First-principles data

compound & space group & method & result \\
\hline
Ca$_{2}$Cu(PO$_{4}$)$_{2}$ & P$\bar{1}$ & r2SCAN meta-GGA & electron density of states mass 11 m_e; effective density of conduction states at 300 K 9.3e+20 per cm³; distance to the next conduction band of its spin 3.61 eV; distance to the conduction bottom of the other spin 2.95 eV; hole mass 11 m_e; hole density of states mass 8.2 m_e \\
Ba2P2TeO9 & P-1 & r2SCAN meta-GGA & electron density of states mass 2.7 m_e; effective density of conduction states at 300 K 1.1e+20 per cm³; distance to the next conduction band 0.83 eV; hole mass 4.8 m_e; hole density of states mass 6.2 m_e; effective density of valence states at 300 K 3.9e+20 per cm³ \\
InCrSnCl$_{6}$ & P312 & r2SCAN+U+rVV10 & electron density of states mass 5.0 m_e; effective density of conduction states at 300 K 2.8e+20 per cm³; distance to the next conduction band of its spin 0.05 eV; hole mass 1.7 m_e; hole density of states mass 1.9 m_e; effective density of valence states at 300 K 6.7e+19 per cm³ \\
Ag$_{8}$SiTe$_{6}$ & Pmn2$_{1}$ & r2SCAN+rVV10 & electron density of states mass 0.25 m_e; effective density of conduction states at 300 K 3.1e+18 per cm³; distance to the next conduction band 0.24 eV; hole mass 1.2 m_e; hole density of states mass 1.7 m_e; effective density of valence states at 300 K 5.5e+19 per cm³ \\